Simulation summary

## Mg2NiAu in #225
r2SCAN meta-GGA results
remark: without LO-TO splitting
highest optical phonon frequency at Γ: 298 1/cm

## PbSi3Ge4 in #160, -2.25% biaxial strain in the (0001) plane, other dimensions held
r2SCAN meta-GGA results
remark: without LO-TO splitting
highest optical phonon frequency at Γ: 406 1/cm

## V3Pd2 in #139, on the lattice of V3Au2
DFT (PBEsol) results
remark: without LO-TO splitting
highest optical phonon frequency at Γ: 296 1/cm

## RbY2TlS4 in #187
DFT-LDA results
remark: without LO-TO splitting
highest optical phonon frequency at Γ: 315 1/cm

## Bi3S3O2 in #139, -3% uniaxial strain along [100]
rVV10 results
remark: without LO-TO splitting
highest optical phonon frequency at Γ: 492 1/cm

## In3Al2GaP6 in C2/m
PET-OMat-S (machine-learned potential) results
remark: without LO-TO splitting
highest optical phonon frequency at Γ: 284 1/cm

## Sc2Co3Ga in R-3m
HSE06 hybrid DFT results
remark: without LO-TO splitting
highest optical phonon frequency at Γ: 365 1/cm

## CuZnAs in #186, +2.4% biaxial strain in the (11-20) plane
PET-MAD-S 1.6 (machine-learned potential) results
remark: without LO-TO splitting
highest optical phonon frequency at Γ: 223 1/cm

## Ba2CuAuO4 in #123, -3% biaxial strain in the (100) plane, other dimensions held
r2SCAN meta-GGA results
remark: without LO-TO splitting
highest optical phonon frequency at Γ: 659 1/cm

## BeZnS2 in #26
r2SCAN meta-GGA results
remark: without LO-TO splitting
highest optical phonon frequency at Γ: 575 1/cm

## LiAgPbF6 in P312
HSE06 hybrid DFT results
remark: without LO-TO splitting
highest optical phonon frequency at Γ: 500 1/cm

## BaPt3Ag2 in P6/mmm
vdW-DF2 results
remark: without LO-TO splitting
highest optical phonon frequency at Γ: 171 1/cm

## CdSiCl6 in #148
PET-MAD-S 1.6+D3(BJ) (machine-learned potential) results
remark: without LO-TO splitting
highest optical phonon frequency at Γ: 376 1/cm

## Ni5Al3 in #65, +2% biaxial strain in the (100) plane
r2SCAN meta-GGA results
remark: without LO-TO splitting
highest optical phonon frequency at Γ: 404 1/cm

## MnCoAl in #129
MACE-MPA-0 (machine-learned potential) results
remark: without LO-TO splitting
highest optical phonon frequency at Γ: 306 1/cm

## BaSrZnP2 in #36
HSE06 hybrid DFT results
remark: without LO-TO splitting
highest optical phonon frequency at Γ: 276 1/cm